ilmenite-type MgSiO3 | G₀W₀@r²SCAN, before the exciton | calculated QP gap E_g (G₀W₀, no e–h interaction): 9.70 eV
MoO3 (space group Im-3), no spin | r²SCAN+U | ΔH_f: -1.80 eV per atom [lab value: MoO3 (molybdite, Pnma): formation enthalpy -745.2 kJ/mol, or -1.931 eV/atom (298 K)]